Relaxed structures from a DFT study of an O vacancy near the interface of nitrided SiO2 on Si(001)

They can include metastable forms and reference structures, such as a clean host or a free molecule. Learned potentials proposed many of the starting structures, and made any amorphous part.

A periodic cell (H5N9O78Si169, charge +1, net moment 1 μB), relaxed in r2SCAN:
261
Lattice="12.1738 0 0 0 12.1738 0 0.1774 0.0424 29.7856" pbc="T T T"
O 0.766 5.769 0.145
O 4.864 9.84 0.165
Si 1.625 0.29 0.394
O 7.209 2.606 0.367
Si 10.706 11.737 0.362
Si 8.754 3.079 0.583
O 1.319 3.41 0.645
Si 4.054 5.392 0.563
Si 10.79 7.89 0.594
Si 6.361 10.366 0.599
Si 5.777 1.921 0.699
Si 8.511 6.995 0.729
Si 3.419 9.262 0.715
Si 0.092 6.351 1.562
Si 9.796 1.283 1.752
Si 1.424 2.225 1.767
Si 10.947 9.883 1.825
Si 4.858 3.683 1.934
Si 8.615 4.986 1.926
Si 3.771 7.292 1.898
Si 7.354 8.647 1.897
Si 6.106 0.032 2.017
Si 2.426 10.926 1.974
Si 11.647 1.866 3.109
Si 10.571 5.463 3.103
Si 1.844 6.774 3.131
Si 8.027 0.634 3.221
Si 6.739 4.343 3.22
Si 5.567 7.938 3.249
Si 9.161 9.301 3.244
Si 3.082 2.993 3.271
Si 0.596 10.321 3.252
Si 4.24 11.647 3.305
Si 0.037 0.05 4.538
Si 7.376 2.492 4.55
Si 11.056 3.673 4.534
Si 2.428 4.909 4.502
Si 9.855 7.349 4.455
Si 6.149 6.128 4.619
Si 1.254 8.524 4.594
Si 4.904 9.775 4.583
Si 3.7 1.261 4.696
Si 8.579 11.046 4.666
Si 9.206 3.107 5.895
Si 0.656 4.309 5.919
Si 4.266 5.519 5.888
Si 8.024 6.752 5.877
Si 11.596 7.953 5.92
Si 3.083 9.16 5.93
Si 6.723 10.411 5.947
Si 1.834 0.648 5.957
Si 5.569 1.882 5.957
Si 10.428 11.641 5.961
Si 6.136 0.052 7.319
Si 9.802 1.298 7.291
Si 1.252 2.5 7.293
Si 4.907 3.718 7.279
Si 8.595 4.937 7.269
Si 12.213 6.138 7.277
Si 3.687 7.332 7.283
Si 7.371 8.565 7.264
Si 11.017 9.785 7.291
Si 2.468 10.986 7.288
Si 7.98 0.669 8.639
Si 3.076 3.112 8.639
Si 6.739 4.355 8.619
Si 10.401 5.559 8.642
Si 1.857 6.751 8.643
Si 5.526 7.955 8.619
Si 9.178 9.19 8.636
Si 4.29 11.612 8.642
Si 11.614 1.907 8.658
Si 0.664 10.378 8.656
Si 12.226 0.051 9.98
Si 3.656 1.269 9.972
Si 7.357 2.513 9.956
Si 11.027 3.753 9.997
Si 2.489 4.947 10.012
Si 6.138 6.166 10.02
Si 9.781 7.376 10.015
Si 1.257 8.559 10.029
Si 4.885 9.771 9.993
Si 8.571 11.009 9.995
Si 5.497 1.905 11.258
Si 9.184 3.164 11.303
Si 6.721 10.388 11.319
Si 10.412 11.618 11.331
Si 1.857 0.645 11.365
Si 0.673 4.342 11.377
Si 4.295 5.603 11.388
Si 7.962 6.772 11.388
Si 11.596 7.983 11.389
Si 3.064 9.175 11.403
Si 6.037 0.059 12.584
Si 9.816 1.326 12.588
Si 4.95 3.726 12.627
Si 1.292 2.49 12.699
Si 8.586 4.936 12.737
Si 12.222 6.161 12.741
Si 7.338 8.604 12.738
Si 10.992 9.82 12.748
Si 3.692 7.408 12.835
Si 2.395 10.986 12.767
Si 7.902 0.754 13.769
Si 11.615 1.889 14.016
Si 3.181 3.089 13.992
Si 6.727 4.31 14.044
Si 4.265 11.588 14.028
Si 10.42 5.528 14.113
Si 9.159 9.243 14.088
Si 1.807 6.796 14.171
Si 5.567 8.021 14.184
Si 0.569 10.406 14.218
Si 8.491 11.232 15.189
Si 7.326 2.434 15.29
Si 2.523 4.873 15.339
Si 3.738 1.256 15.358
Si 11.041 3.674 15.443
Si 9.807 7.383 15.409
Si 12.086 0.12 15.517
Si 6.169 6.082 15.452
Si 4.974 9.912 15.545
Si 1.155 8.588 15.652
Si 9.291 2.585 16.549
Si 9.938 0.269 16.578
Si 5.743 1.297 16.61
Si 6.66 11.241 16.649
Si 1.81 0.919 16.665
Si 0.889 3.88 16.677
Si 4.189 5.832 16.694
Si 7.936 6.965 16.715
Si 3.217 8.91 16.815
O 3.73 7.37 16.997
Si 11.356 8.158 16.996
O 7.22 8.452 17.031
H 10.755 9.529 17.136
O 1.369 2.405 17.239
O 0.774 4.877 17.949
O 2.263 12.084 17.872
H 5.59 1.874 17.972
O 8.978 3.242 18.057
O 4.282 5.155 18.176
N 7.477 10.82 18.212
Si 7.18 9.155 18.513
N 3.097 9.495 18.46
O 0.454 10.372 18.642
Si 8.842 11.864 18.591
Si 2.037 10.797 18.822
Si 8.463 6.652 19.003
O 5.702 8.927 19.12
O 8.257 1.066 19.318
Si 11.237 7.361 19.332
O 8.261 8.269 19.374
Si 8.401 2.677 19.471
Si 0.909 5.153 19.534
O 7.18 5.852 19.554
Si 4.183 8.769 19.635
Si 3.885 5.585 19.699
N 9.988 6.113 19.656
O 0.498 6.707 19.745
N 9.99 11.249 19.655
Si 11.469 10.35 19.76
O 6.937 3.276 19.874
O 3.864 7.195 19.878
O 2.423 4.96 20.053
O 11.942 4.256 20.258
N 11.048 8.766 20.31
O 2.22 11.208 20.354
Si 6.593 4.719 20.54
Si 10.42 4.715 20.675
O 4.996 4.904 20.655
N 9.423 3.258 20.755
O 4.056 9.563 21.045
O 11.87 11.23 21.124
Si 10.277 11.62 21.324
Si 2.931 10.568 21.651
O 9.799 0.824 21.898
O 7.372 4.981 21.942
Si 10.465 8.914 21.943
Si 9.333 2.325 22.244
O 10.557 5.248 22.218
O 9.751 10.374 22.204
O 9.293 7.919 22.411
O 3.473 11.869 22.422
O 1.993 9.667 22.601
O 11.709 8.704 22.948
O 7.892 2.168 23.01
O 5.863 0.473 23.109
O 10.431 2.888 23.276
Si 6.999 5.558 23.405
Si 11.025 4.374 23.502
O 5.417 5.316 23.453
Si 4.337 0.285 23.625
O 0.456 4.324 23.599
O 7.228 7.146 23.66
Si 0.887 9.197 23.664
Si 8.581 8.024 23.877
Si 7.023 1.188 23.99
O 2.893 5.21 24.045
O 3.879 1.746 24.196
O 8.326 9.539 24.419
O 7.798 4.721 24.54
O 1.403 7.943 24.557
O 7.96 12.201 24.57
Si 1.564 4.6 24.729
Si 4.376 5.367 24.657
O 0.578 10.408 24.679
H 9.43 7.349 24.847
O 4.224 11.385 24.827
O 10.395 4.932 24.877
O 10.329 11.305 24.997
O 6.225 1.938 25.241
Si 8.753 10.93 25.15
Si 4.662 2.429 25.47
O 4.592 6.756 25.458
O 1.877 3.276 25.593
O 4.654 4.05 25.566
Si 8.995 4.607 25.628
O 1.033 5.65 25.813
Si 11.703 10.938 25.77
Si 0.873 7.229 25.911
O 5.401 9.358 25.956
O 11.48 7.469 26.203
Si 4.405 10.622 26.216
O 9.044 3.122 26.271
Si 5.291 7.812 26.471
O 0.293 12.133 26.53
O 8.433 10.787 26.728
O 8.781 5.654 26.822
O 6.764 7.317 26.838
O 3.015 9.978 26.763
N 3.788 2.009 26.925
O 11.304 9.899 26.94
Si 2.318 2.923 27.107
O 1.691 7.751 27.194
O 9.23 8.209 27.312
Si 10.831 8.419 27.331
O 4.891 11.716 27.33
Si 8.19 6.985 27.492
O 10.796 1.558 27.588
Si 9.373 2.296 27.628
Si 2.871 8.679 27.728
Si 12.238 0.894 27.821
H 7.261 1.343 27.808
O 1.182 2.038 27.809
O 4.286 7.869 27.75
N 8.229 1.063 27.904
Si 4.224 0.827 28.083
O 2.38 4.256 28.06
Si 8.46 11.563 28.141
O 11.384 8.089 28.804
O 9.48 3.376 28.854
O 9.873 11.345 28.93
O 2.961 0.396 29.008
O 5.346 1.493 29.045
O 7.306 10.85 29.028
O 7.984 6.726 29.065
H 5.159 5.632 29.205
O 2.563 9.111 29.247
N 0.219 0.123 29.39
Si 2.116 4.706 29.611

A periodic cell (H5N9O78Si169, charge +2, net moment 2 μB), relaxed in r2SCAN:
261
Lattice="12.1738 0 0 0 12.1738 0 0.1774 0.0424 29.7856" pbc="T T T"
O 0.745 5.808 0.132
O 4.849 9.825 0.095
Si 1.649 0.326 0.382
O 7.216 2.602 0.393
Si 10.709 11.752 0.353
Si 8.754 3.091 0.603
Si 4.032 5.393 0.563
Si 10.749 7.933 0.611
Si 3.383 9.278 0.637
Si 6.337 10.359 0.571
Si 5.764 1.952 0.7
O 1.267 3.44 0.667
Si 8.486 7 0.769
Si 0.07 6.38 1.553
Si 9.793 1.281 1.758
Si 1.423 2.241 1.772
Si 10.93 9.906 1.849
Si 3.741 7.314 1.86
Si 7.329 8.661 1.914
Si 2.429 10.93 1.949
Si 6.082 0.03 1.991
Si 4.856 3.703 1.95
Si 8.614 4.988 1.958
Si 11.654 1.843 3.114
Si 10.579 5.459 3.109
Si 1.835 6.773 3.121
Si 8.013 0.612 3.206
Si 6.74 4.333 3.238
Si 5.538 7.93 3.239
Si 0.607 10.314 3.246
Si 3.085 2.988 3.278
Si 9.147 9.299 3.26
Si 4.237 11.626 3.298
Si 0.044 0.029 4.549
Si 11.069 3.655 4.536
Si 2.429 4.905 4.504
Si 9.857 7.336 4.464
Si 7.375 2.467 4.552
Si 6.141 6.125 4.62
Si 1.256 8.512 4.598
Si 4.898 9.758 4.591
Si 3.699 1.241 4.694
Si 8.568 11.039 4.679
Si 9.218 3.067 5.89
Si 0.671 4.274 5.926
Si 4.272 5.488 5.895
Si 8.029 6.72 5.879
Si 11.607 7.92 5.93
Si 3.088 9.128 5.942
Si 1.845 0.611 5.968
Si 5.575 1.841 5.958
Si 6.724 10.373 5.957
Si 10.434 11.603 5.966
Si 6.142 0.012 7.328
Si 9.813 1.26 7.297
Si 1.272 2.462 7.306
Si 4.919 3.677 7.281
Si 8.605 4.894 7.266
Si 0.052 6.096 7.291
Si 3.698 7.296 7.296
Si 7.385 8.525 7.272
Si 11.024 9.745 7.304
Si 2.476 10.947 7.306
Si 7.995 0.608 8.646
Si 6.761 4.285 8.621
Si 5.553 7.893 8.626
Si 11.63 1.85 8.663
Si 3.105 3.052 8.654
Si 10.414 5.493 8.652
Si 1.88 6.688 8.659
Si 9.195 9.129 8.653
Si 0.676 10.318 8.673
Si 4.307 11.559 8.657
Si 3.692 1.213 10
Si 7.376 2.444 9.971
Si 11.04 3.682 10.012
Si 2.521 4.88 10.032
Si 6.165 6.092 10.02
Si 9.797 7.305 10.03
Si 1.27 8.488 10.047
Si 4.917 9.71 9.993
Si 8.591 10.95 10.01
Si 0.071 12.169 9.991
Si 5.539 1.825 11.306
Si 9.204 3.06 11.327
Si 6.748 10.314 11.336
Si 10.439 11.543 11.346
Si 1.882 0.58 11.372
Si 0.697 4.261 11.381
Si 4.348 5.505 11.405
Si 7.986 6.672 11.4
Si 11.614 7.886 11.413
Si 3.109 9.085 11.39
Si 9.854 1.232 12.635
Si 6.091 12.15 12.637
Si 1.328 2.424 12.716
Si 5.006 3.645 12.691
Si 7.349 8.507 12.733
Si 2.451 10.902 12.731
Si 8.606 4.827 12.756
Si 12.231 6.049 12.771
Si 3.727 7.311 12.823
Si 11.02 9.739 12.754
Si 7.967 0.628 13.859
Si 11.668 1.805 14.048
Si 3.205 3.027 14.024
Si 4.284 11.515 14.041
Si 6.797 4.2 14.13
Si 10.433 5.354 14.146
Si 1.855 6.679 14.149
Si 9.179 9.115 14.07
Si 5.585 7.919 14.189
Si 0.657 10.289 14.168
Si 8.521 11.05 15.26
Si 3.786 1.197 15.373
Si 7.422 2.307 15.398
Si 2.534 4.796 15.391
Si 9.813 7.241 15.365
Si 6.191 6.002 15.5
Si 4.945 9.806 15.536
Si 0.104 12.183 15.458
Si 11.052 3.519 15.557
Si 1.22 8.467 15.591
Si 10.191 12.087 16.54
Si 5.776 1.204 16.641
Si 1.911 0.88 16.727
Si 9.388 2.251 16.694
Si 4.201 5.76 16.732
Si 7.968 6.922 16.724
Si 6.6 11.126 16.668
Si 0.903 3.822 16.763
Si 3.205 8.818 16.837
Si 11.425 7.993 16.861
H 10.852 9.365 16.93
O 3.741 7.293 17.062
O 7.288 8.427 17.061
O 1.414 2.345 17.303
H 5.622 1.723 18.029
O 0.748 4.819 18.043
O 2.401 12.079 17.952
N 10.029 11.235 18.114
O 4.285 5.086 18.218
O 9.097 2.79 18.265
O 0.474 10.432 18.367
N 7.205 10.712 18.376
Si 8.463 11.85 18.419
N 3.027 9.408 18.482
Si 7.062 9.003 18.574
Si 2.013 10.757 18.808
Si 8.459 6.544 19.008
O 5.577 8.722 19.082
Si 11.232 10.53 19.121
Si 11.234 7.417 19.216
O 7.314 5.479 19.423
O 8.076 8.098 19.484
Si 0.918 5.218 19.602
Si 3.909 5.496 19.747
N 10.017 6.148 19.686
O 0.489 6.796 19.741
Si 4.082 8.668 19.665
Si 8.593 2.522 19.757
O 8.779 0.723 19.934
N 10.883 9.001 19.918
O 3.83 7.097 19.991
O 7.066 2.981 20.083
O 2.422 4.942 20.111
O 11.31 11.725 20.282
O 11.983 4.38 20.434
O 2.011 11.079 20.385
Si 6.663 4.524 20.55
O 5.066 4.752 20.623
Si 10.455 4.82 20.796
N 9.558 3.276 20.94
O 3.99 9.544 21.031
Si 9.927 12.097 21.019
O 9.317 10.66 21.393
Si 10.266 9.293 21.511
Si 2.869 10.547 21.65
O 7.436 4.968 21.907
O 10.051 0.931 22.217
O 9.283 8.213 22.163
O 10.475 5.389 22.331
O 3.457 11.87 22.366
Si 9.457 2.42 22.486
O 11.501 9.492 22.538
O 1.96 9.668 22.648
O 5.836 0.634 22.998
O 7.963 2.205 23.093
O 5.508 5.463 23.39
Si 7.104 5.595 23.367
Si 4.327 0.357 23.544
O 10.492 3.062 23.508
Si 0.623 9.418 23.505
Si 11.019 4.586 23.639
O 7.485 7.151 23.617
O 0.445 4.616 23.655
Si 8.765 8.15 23.711
O 2.956 5.288 23.92
Si 6.979 1.244 23.983
O 3.829 1.799 24.143
O 0.701 8.008 24.311
O 8.432 9.63 24.309
O 7.831 4.7 24.501
Si 4.427 5.459 24.563
H 9.796 7.556 24.553
O 0.505 10.577 24.606
O 7.82 12.192 24.563
Si 1.637 4.796 24.715
O 4.335 11.468 24.76
O 10.368 5.109 25.011
O 10.266 11.503 24.989
Si 8.725 11.002 25.14
O 6.176 1.993 25.212
Si 4.617 2.503 25.412
O 4.609 6.855 25.354
O 4.668 4.127 25.459
O 1.87 3.45 25.573
Si 8.952 4.653 25.674
Si 11.616 11.001 25.734
O 1.282 5.918 25.799
Si 0.669 7.386 25.817
O 5.394 9.44 25.976
Si 4.467 10.765 26.19
O 9.046 3.161 26.288
O 11.343 7.27 26.387
Si 5.192 7.891 26.454
O 0.239 12.071 26.616
O 11.142 9.804 26.698
O 8.407 10.802 26.708
O 8.577 5.672 26.84
O 3.048 10.239 26.763
N 3.761 2.106 26.88
O 1.481 8.24 26.909
O 6.601 7.365 26.982
Si 2.284 3.003 27.073
O 9.097 8.207 27.327
Si 10.699 8.402 27.334
O 4.971 11.875 27.279
O 10.791 1.597 27.597
Si 9.365 2.322 27.641
Si 8.048 7.001 27.556
O 4.052 7.925 27.607
Si 2.747 8.895 27.616
O 1.162 2.064 27.721
Si 12.224 0.922 27.836
H 7.257 1.346 27.787
N 8.228 1.075 27.894
Si 4.224 0.935 28.049
O 2.327 4.294 28.073
Si 8.466 11.574 28.13
O 11.28 8.271 28.826
O 9.465 3.398 28.87
O 9.903 11.361 28.888
O 2.969 0.462 28.973
O 5.319 1.617 29.027
O 7.329 10.848 29.029
O 7.925 6.712 29.128
H 5.113 5.629 29.184
O 2.491 9.2 29.179
N 0.227 0.173 29.407
Si 2.083 4.726 29.628

A periodic cell (H5N9O78Si169), relaxed in r2SCAN:
261
Lattice="12.1738 0 0 0 12.1738 0 0.1774 0.0424 29.7856" pbc="T T T"
O 0.756 5.757 0.141
O 4.858 9.827 0.156
O 7.2 2.599 0.35
Si 1.617 0.281 0.4
Si 10.698 11.72 0.366
Si 8.747 3.064 0.586
O 1.309 3.4 0.644
Si 4.046 5.38 0.569
Si 10.781 7.873 0.597
Si 6.354 10.35 0.605
Si 5.772 1.909 0.702
Si 8.502 6.98 0.733
Si 3.417 9.25 0.72
Si 0.083 6.336 1.564
Si 9.786 1.267 1.744
Si 1.416 2.211 1.764
Si 10.943 9.867 1.82
Si 4.849 3.665 1.928
Si 8.609 4.97 1.919
Si 3.765 7.282 1.894
Si 7.347 8.634 1.894
Si 6.101 0.02 2.008
Si 2.42 10.912 1.968
Si 11.638 1.853 3.106
Si 10.563 5.448 3.102
Si 1.839 6.758 3.13
Si 8.019 0.62 3.222
Si 6.73 4.331 3.218
Si 9.156 9.286 3.243
Si 3.071 2.979 3.27
Si 5.563 7.922 3.251
Si 0.593 10.303 3.252
Si 4.234 11.636 3.302
Si 9.848 7.337 4.448
Si 0.031 0.034 4.528
Si 7.37 2.478 4.541
Si 11.047 3.657 4.529
Si 2.42 4.893 4.496
Si 6.141 6.115 4.614
Si 1.247 8.511 4.59
Si 4.896 9.764 4.574
Si 3.695 1.246 4.689
Si 8.573 11.032 4.66
Si 9.197 3.093 5.893
Si 0.648 4.294 5.915
Si 4.258 5.503 5.886
Si 8.019 6.738 5.874
Si 11.591 7.936 5.916
Si 3.079 9.145 5.926
Si 6.717 10.394 5.942
Si 1.828 0.633 5.952
Si 5.563 1.87 5.953
Si 10.423 11.627 5.956
Si 6.131 0.037 7.31
Si 9.796 1.283 7.284
Si 1.246 2.485 7.285
Si 4.901 3.705 7.274
Si 8.588 4.924 7.262
Si 12.205 6.123 7.271
Si 3.68 7.317 7.276
Si 7.363 8.551 7.257
Si 11.012 9.771 7.282
Si 2.462 10.97 7.28
Si 7.974 0.653 8.634
Si 3.069 3.094 8.634
Si 6.733 4.34 8.616
Si 10.395 5.541 8.639
Si 1.851 6.734 8.638
Si 5.521 7.938 8.615
Si 9.173 9.174 8.63
Si 4.284 11.596 8.636
Si 11.608 1.891 8.653
Si 0.659 10.362 8.651
Si 7.352 2.499 9.95
Si 12.221 0.035 9.973
Si 3.651 1.253 9.967
Si 11.022 3.737 9.992
Si 2.482 4.931 10.008
Si 6.131 6.151 10.018
Si 9.775 7.36 10.009
Si 1.251 8.543 10.024
Si 4.88 9.755 9.987
Si 8.566 10.993 9.99
Si 5.492 1.887 11.254
Si 9.179 3.145 11.299
Si 6.717 10.371 11.315
Si 10.408 11.601 11.327
Si 1.851 0.626 11.362
Si 0.667 4.323 11.374
Si 4.289 5.584 11.386
Si 7.958 6.755 11.385
Si 11.592 7.965 11.384
Si 3.06 9.158 11.399
Si 6.033 0.043 12.58
Si 9.812 1.31 12.585
Si 4.945 3.708 12.626
Si 1.288 2.472 12.698
Si 8.581 4.918 12.735
Si 12.217 6.144 12.739
Si 7.334 8.586 12.736
Si 10.988 9.803 12.744
Si 3.686 7.391 12.834
Si 2.392 10.968 12.764
Si 7.899 0.735 13.766
Si 11.608 1.87 14.014
Si 3.175 3.071 13.99
Si 6.723 4.292 14.042
Si 4.263 11.57 14.026
Si 10.416 5.509 14.11
Si 9.157 9.226 14.085
Si 1.802 6.777 14.167
Si 5.564 8.002 14.18
Si 0.566 10.388 14.215
Si 8.486 11.214 15.187
Si 7.322 2.415 15.289
Si 2.518 4.855 15.342
Si 3.733 1.238 15.356
Si 11.036 3.655 15.445
Si 9.802 7.364 15.407
Si 12.083 0.102 15.515
Si 6.161 6.062 15.453
Si 4.968 9.892 15.543
Si 1.153 8.57 15.651
Si 9.285 2.567 16.547
Si 9.934 0.252 16.576
Si 5.739 1.276 16.607
Si 6.657 11.221 16.646
Si 1.805 0.903 16.663
Si 0.883 3.861 16.673
Si 4.184 5.814 16.691
Si 7.932 6.945 16.709
Si 3.214 8.89 16.811
O 3.726 7.351 17.008
Si 11.353 8.138 16.991
O 7.217 8.431 17.033
H 10.751 9.507 17.143
O 1.365 2.387 17.242
O 2.26 12.069 17.874
H 5.588 1.849 17.972
O 0.767 4.854 17.953
O 8.973 3.223 18.06
O 4.28 5.138 18.178
N 7.474 10.801 18.215
Si 7.178 9.136 18.513
N 3.094 9.478 18.461
O 0.452 10.355 18.643
Si 8.839 11.845 18.587
Si 2.036 10.78 18.819
Si 8.46 6.632 18.997
O 5.702 8.907 19.125
O 8.255 1.045 19.325
Si 11.234 7.342 19.326
O 8.258 8.249 19.375
Si 8.397 2.657 19.471
Si 0.906 5.134 19.534
O 7.178 5.833 19.556
Si 4.179 8.752 19.633
Si 3.882 5.569 19.698
N 9.985 6.093 19.656
O 0.493 6.688 19.747
N 9.986 11.231 19.655
Si 11.465 10.331 19.757
O 6.934 3.257 19.879
O 3.86 7.179 19.884
O 2.42 4.945 20.056
O 11.94 4.239 20.266
N 11.045 8.747 20.307
O 2.216 11.192 20.353
Si 6.59 4.701 20.54
Si 10.416 4.698 20.676
O 4.993 4.888 20.657
N 9.42 3.239 20.756
O 4.053 9.548 21.045
O 11.868 11.211 21.122
Si 10.275 11.601 21.323
Si 2.929 10.554 21.648
O 9.798 0.804 21.901
O 7.369 4.962 21.943
Si 10.466 8.895 21.94
Si 9.331 2.306 22.244
O 10.549 5.23 22.221
O 9.753 10.355 22.205
O 9.294 7.902 22.411
O 3.471 11.857 22.418
O 1.992 9.655 22.603
O 11.712 8.682 22.942
O 7.889 2.15 23.01
O 5.858 0.458 23.107
O 10.429 2.868 23.276
Si 6.997 5.543 23.405
Si 11.019 4.356 23.504
O 5.414 5.303 23.452
Si 4.333 0.269 23.624
O 0.452 4.309 23.598
O 7.226 7.132 23.654
Si 0.884 9.184 23.664
Si 8.581 8.007 23.876
Si 7.018 1.172 23.991
O 2.89 5.193 24.038
O 3.873 1.729 24.195
O 8.325 9.523 24.417
O 7.796 4.708 24.54
O 1.404 7.934 24.559
O 7.953 12.181 24.567
Si 1.561 4.586 24.727
Si 4.371 5.352 24.654
O 0.567 10.396 24.673
H 9.429 7.329 24.845
O 4.218 11.363 24.821
O 10.391 4.91 24.881
O 10.323 11.293 24.998
O 6.218 1.923 25.237
Si 8.748 10.914 25.154
Si 4.654 2.413 25.472
O 4.583 6.743 25.453
O 1.875 3.265 25.592
O 4.651 4.035 25.56
Si 8.989 4.589 25.633
O 1.033 5.639 25.807
Si 11.697 10.925 25.772
Si 0.87 7.218 25.912
O 5.396 9.343 25.952
O 11.477 7.455 26.198
Si 4.398 10.606 26.215
O 9.032 3.103 26.272
Si 5.286 7.797 26.468
O 0.29 12.117 26.529
O 8.426 10.772 26.729
O 8.777 5.639 26.823
O 6.761 7.297 26.824
O 3.009 9.958 26.758
N 3.781 1.996 26.925
O 11.3 9.881 26.935
Si 2.311 2.911 27.11
O 1.687 7.737 27.194
O 9.223 8.194 27.296
Si 10.825 8.402 27.33
O 4.88 11.704 27.323
Si 8.184 6.971 27.492
O 10.787 1.537 27.57
Si 9.366 2.277 27.631
O 4.282 7.852 27.745
Si 2.867 8.664 27.732
Si 12.229 0.877 27.824
O 1.168 2.027 27.799
N 8.223 1.044 27.907
H 7.253 1.331 27.86
Si 4.217 0.813 28.087
O 2.371 4.244 28.06
Si 8.455 11.544 28.147
O 11.371 8.067 28.801
O 9.479 3.357 28.853
O 9.872 11.323 28.924
O 2.95 0.386 29.003
O 5.344 1.477 29.041
O 7.3 10.83 29.028
O 7.974 6.721 29.062
H 5.143 5.618 29.204
O 2.56 9.098 29.246
N 0.211 0.11 29.386
Si 2.109 4.696 29.615
